DFT results

Within PBEsol on HSE06 geometries, the P_Si–H_i complex in beta-silicon nitride (charge +1, spin 1/2, about C1 symmetry, nucleus: N with 3 Si at 1.73 to 1.74 Å, 2.41 Å from the atom with the most spin) (remark: this charge is never the stable one) is found to have a ¹⁴N isotropic hyperfine coupling constant of 3.99 MHz, an axial part b of the ¹⁴N hyperfine interaction (A∥ = a_iso + 2b) of 3.00 MHz, a ¹⁴N nuclear quadrupole coupling constant of -2.06 MHz and a N↑ − N↓ in the atom's Voronoi cell of 0.051 electrons.